When the splitting of Al(C₂H₅)F₂* into AlF₂* and C₂H₅* on the Ni₂Al₃(101̄1) surface with aluminum as the outermost layer is calculated with r²SCAN+rVV10//rev-vdW-DF2 (remark: this method puts whole depositions too far uphill), the ΔrE for separately adsorbed species is 0.36 eV.
We ran r²SCAN on r²SCAN+rVV10 geometries on the reaction Mg-O + NH3 → Mg-NH2 + H-O of one molecule with one Mg-O bond in amorphous-phase CaMgSi₂O₆ (at one 2.19 Å bond picked as typical, with the attacked Mg bonded to 6 O, and the leaving O to 1 Si, 2 Mg and 1 Ca at angles of 93°, 113° and 138° to the bond) (remark: the same calculation in r2SCAN+rVV10 missed its lab check on reaction energies; a learned potential made the glass; other bonds change too; the search is unsure in glasses with a metal) and found that its E(product) − E(empty glass) − E(free molecule) is 1.78 eV.